DFT-LDA gives AlAs$_{4}$B$_{3}$ (space group R3m) (at 16 GPa) an average volume per atom of 13.8 Å³ per atom.

DFT (PBEsol) gives LaSc5O9 (space group Cm) (-2.4% uniaxial strain along [010], other dimensions held) a wavenumber of the lowest-lying optical phonon at the Brillouin zone centre (negative if imaginary) of 100.8 cm⁻¹, an average ε$_{∞}$ of 5.078 and a mean long-wavelength refractive index of 2.253.

DFT (PBEsol) gives intermetallic Hf$_{4}$RhAg (space group P4/mmm) an average volume per atom of 19.1 Å³ per atom.

HSE06 hybrid DFT gives Ti2PdCoZn2In2 (space group P-4m2) a calculated band gap of 0.00 eV.

r2SCAN meta-GGA predicts that intermetallic SrMg$_{4}$Sc (space group F-43m) (+1.6% uniaxial strain along [110]) has a calculated band gap of 0.00 eV.

WC gives Zn5Se3Te2 (space group Imm2) a calculated band gap of 0.88 eV.

HSE12 gives ordered WIn$_{0.5}$Ga$_{0.5}$O$_{4}$ (space group Imm2) (at 4.5 GPa) a near-Fermi-level density of states (DOS, window half-width ≈ 0.4 eV) of 0.203 states/eV per atom.

rVV10 gives S$_{2}$Sb (space group C2/m) (-0.5% biaxial strain in the (001) plane) (remark: without LO-TO splitting) a highest optical phonon frequency at Γ of 442 cm⁻¹.

PET-OMat-S (machine-learned potential) predicts that AsIn$_{6}$NP$_{4}$ (space group P3m1) (remark: without LO-TO splitting) has a highest optical phonon frequency at Γ of 472 cm⁻¹.

DFT (PBEsol) predicts that lanthanum yttrium oxide (LaYO$_{3}$) (space group P-3m1) (-1% uniaxial strain along [0001]) has a wavenumber of the lowest-lying optical phonon at the Brillouin zone centre (negative if imaginary) of 74.58 cm⁻¹, a mean phonon thermal conductivity κ$_{ph}$ at a temperature of 300 K of 3.333 W/mK, a lattice thermal conductivity perpendicular to the c axis at 300 K of 3.287 W/mK, a c-axis component of the lattice thermal conductivity tensor at 300 K of 3.423 W/mK and an average lattice thermal conductivity of the isotopically pure crystal at 300 K of 3.333 W/mK.

DFT (PBEsol) predicts that CuLa2N2 (space group I4/mmm) has a wavenumber of the lowest-lying optical phonon at the Brillouin zone centre (negative if imaginary) of 117.4 cm⁻¹, a ρ$_{ph}$(300 K) in the ab plane of 18.31 μΩ·cm, a phonon-limited resistivity along the c axis at 300 K of 22.27 μΩ·cm, an EPC constant λ of 0.286 and a 300 K electron mean free path of 10.02 nm.

N12 gives Au2Te2S (space group C2/m) an average volume per atom of 28.0 Å³ per atom.

N12 gives the copper mercury tin sulfide Cu$_{2}$HgSnS$_{4}$ (space group I-42m) (+2% uniaxial strain along [110]) a strain energy of 1.806 meV per atom and a tension-positive uniaxial stress of 1.506 GPa.

SG4 gives Tl2SiSe3 (space group P-1) (remark: doubtful: it includes the strain energy of another functional's geometry) a formation enthalpy of -0.41 eV per atom.

r2SCAN meta-GGA gives B$_{4}$GaN$_{4}$P (space group R3m) an average volume per atom of 8.1 Å³ per atom.

r²SCAN+rVV10 predicts that Sc2Hf2BiSb (space group I4mm) has an average volume per atom of 23.0 Å³ per atom.